Calculated properties

DFT (r2SCAN) gives the (0 0 1) face of SnO2 [Fd-3m, No. 227] (9.0 Å thick film) an electron affinity of 4.91 eV. As measured, SnO2 (P42/mnm) has an electron affinity of 4.8 eV.

BEEF-vdW gives the (11-20) face of Ga4BAs4Sb [R3m, No. 160] (3.9 Å thick film) an electron affinity of 3.97 eV.

hybrid DFT (HSE06) gives the (1 0 0) face of Rb2RuCl4Br2 [I4/mmm, No. 139] (7.1 Å thick film) an electron affinity of 5.30 eV.

DFT (r2SCAN) gives the (100) surface of stannite Cu2HgSiTe4 [I-42m] (12.2 Å film) an electron affinity of 4.76 eV.

HSE06+D3 predicts that a sheet of InTe [R-3m, No. 166] (thickness of 2 layers) has an electron affinity of 3.89 eV.

DFT-PBEsol gives the (11-20) face of K2Na2HgAs2 [R-3m, No. 166] (10.6 Å thick film) an electron affinity of 2.59 eV.

DFT-PBEsol predicts that the (110) surface of RbAuC2 [P4/mmm] (9.5 Å film) has an electron affinity of 2.80 eV.

r²SCAN+D3(BJ) predicts that a sheet of ZrPt2S2Se4 [Cm, No. 8] (thickness of 4 layers) (remark: doubtful) has an electron affinity of 5.00 eV.

MS2 gives the (100) surface of AgSbS2 [P4mm] (11.0 Å film) an electron affinity of 4.02 eV.

rVV10 predicts that the (1 1 0) face of NaCl-type SrS (4.2 Å thick film) has an electron affinity of 2.27 eV.

vdW-DF-cx predicts that the (11-20) face of Cd4ZnS4Te [R3m, No. 160] (4.1 Å thick film) has an electron affinity of 3.44 eV.

DFT (r2SCAN) gives the (0 1 0) face of Rb3Li2I5 [Immm, No. 71] (12.2 Å thick film) an electron affinity of 1.59 eV.

hybrid DFT (HSE06) gives the (0 1 0) face of GaO [Immm, No. 71] (4.0 Å thick film) an electron affinity of 2.46 eV.

HISS predicts that the (11-20) face of RaCa2As2 [P-3m1, No. 164] (9.7 Å thick film) has an electron affinity of 2.31 eV.

hybrid DFT (HSE06) predicts that a sheet of AcTlI has an electron affinity of 3.32 eV.

DFT (r2SCAN) predicts that the (1 0 0) face of BaHgAsF [P4/nmm, No. 129] (8.9 Å thick film) has an electron affinity of 2.69 eV.

rMS-RPBEl gives the (1 0 0) face of LiMgBN2 [I-4m2, No. 119] (15.1 Å thick film) an electron affinity of 1.68 eV.

DFT (r2SCAN) predicts that the (0 1 0) face of Pb2SSe [Fmmm, No. 69] (15.0 Å thick film) has an electron affinity of 3.49 eV.

HSE12 gives the (0 1 0) face of GaTaO4 [Pna2_1, No. 33] (9.3 Å thick film) an electron affinity of 4.11 eV.

r²SCAN+rVV10 predicts that the (11-20) face of LiRaFeF6 [P312, No. 149] (8.0 Å thick film) has an electron affinity of 4.69 eV.

rev-vdW-DF2 predicts that the (1 1 0) face of RbAg3Te2 [C2/m, No. 12] (4.3 Å thick film) has an electron affinity of 2.69 eV.

hybrid DFT (HSE06) predicts that the (1 0 1) face of tetragonal AgTaO3 (9.6 Å thick film) has an electron affinity of 3.58 eV.

DFT (r2SCAN) predicts that the (0001) face of SnGe [P6_3/mmc, No. 194] (H-passivated thin film, t = 14.1 Å) has an electron affinity of 4.41 eV.

MS1 predicts that the (1 0 0) face of RbMgMnCl6 [C2, No. 5] (13.0 Å thick film) has an electron affinity of 5.91 eV.

PBEsol+D3(BJ) predicts that the (11-20) face of LiBeAs [P6_3mc, No. 186] (9.6 Å thick film) has an electron affinity of 3.07 eV.

MVS predicts that the (0 1 0) face of RuAsSe [P2_1/c, No. 14] (9.1 Å thick film) has an electron affinity of 4.73 eV.

vdW-DF-cx predicts that the (1 0 0) face of Ag2B2SSe3 [C2, No. 5] (9.0 Å thick film) has an electron affinity of 3.84 eV.

DFT-PBEsol gives a (001) film of PbF3 (roughly 9 Å in thickness, outermost F sites occupied by Br) an electron affinity of 5.47 eV.

DFT (r2SCAN) predicts that the (1 1 0) face of chalcopyrite CuBSe2 (3.7 Å thick film) has an electron affinity of 3.68 eV.

HLE16 predicts that a sheet of ZnPSeS2 has an electron affinity of 5.12 eV.

optB88-vdW gives a sheet of AlCl3 [R-3] (1 layer) an electron affinity of 2.53 eV.

r²SCAN+D3(BJ) predicts that a sheet of TiS2 [R3m, No. 160] (thickness of 3 layers) (remark: doubtful) has an electron affinity of 6.05 eV.